DFT results

At the rev-vdW-DF2 level, the reaction Ru(C2H5)Cp(CO)2* + O* → Ru(C2H5)Cp(CO)* + CO2* on Ru(0001) (remark: the saddle is only one stage's, and another may be higher; DFT didn't follow the whole path) shows a Ru-C distance in the transition state (breaking bond) of 2.02 Å, a C-O distance in the transition state (forming bond) of 1.69 Å, a magnitude of the transition state's imaginary frequency (rigid slab) of 450 cm-1, a net Bader charge on the adsorbate in the transition state of -1.34 e and a zero-point correction to the forward barrier of -0.01 eV.